Formula, Symmetry, Case, Functional, Remark, Result
reaction Ru(dmbd)(CO)3* → Ru(CH3C(CH)C(CH2)CH3)(CO)3* + H* on Ru(0001) precovered with 10.1 H per nm², -, "1.59 nm² cell, dmbd: 2,3-dimethylbutadiene", harmonic transition-state theory on rev-vdW-DF2, "this method missed its lab check on clean surfaces' barriers; the search may have missed a lower arrangement of the layer; may be too fast, as any rise to the separated fragments isn't counted", "log10 of the forward rate coefficient in s⁻¹ at 200 °C 7.8; log10 of the forward rate coefficient in s⁻¹ at 300 °C 8.8; log10 of the forward rate coefficient in s⁻¹ at 400 °C 9.5; log10(sr) at 300 °C, with sr the reactive sticking coefficient without blocking by the layer 0.0"
bare TiN(100) against amorphous SiO2 terminated by 4.1 OH per nm², -, "initial uptake of tricarbonyl(trimethylenemethane)ruthenium after the inhibitor HCOOH (100 Pa; a full layer wherever it stays), precursor gas at 10 Pa", transition-state theory on r²SCAN+rVV10 (no better than guessing on published processes), "this method missed its lab check on sticking probabilities; first steps on ideal surfaces, not a film's selectivity; one patch of a glass that a learned potential made; the limits are for a further step that takes 1 s or no time; the reference surface relaxed to a lower form; the slab has a lower form; this approach missed its lab check on selectivity; uptake on SiO2 is rough; uptake on TiN(100) is rough", lower limit of log10 of the uptake rate on TiN(100) over that on SiO2 at 150 °C -5.3; lower limit of log10 of the uptake rate on TiN(100) over that on SiO2 at 250 °C -4.1; lower limit of log10 of the uptake rate on TiN(100) over that on SiO2 at 350 °C -3.2; upper limit of lg(R_TiN(100)/R_SiO2) at T = 150 °C 1.9; upper limit of lg(R_TiN(100)/R_SiO2) at T = 250 °C 1.8; upper limit of lg(R_TiN(100)/R_SiO2) at T = 350 °C 1.8
Mo2C, Pbcn, "Ni migration by the interstitial mechanism, axes a < c < b", r2SCAN meta-GGA, -, q_Bader(Ni) at the transition state -0.07 e; Ni magnetic moment at the saddle point 0.0 Bohr magnetons; transition-state relaxation volume 13.7 Å3; shortest Ni–C separation in the transition-state geometry 1.99 Å; shortest Ni–Mo separation in the transition-state geometry 2.22 Å
HfSiO4, I41/amd, "vacancy of Hf, charge +2, spin 1, about C2 symmetry, nucleus: O with 1 Si at 1.63 Å and 2 Hf at 2.12 to 2.33 Å, 2.65 Å from the atom with the most spin, mean of 2 alike", HSE06 hybrid DFT, the state is in doubt, Np↑ − Np↓ in the atom's PAW sphere 0.041 electrons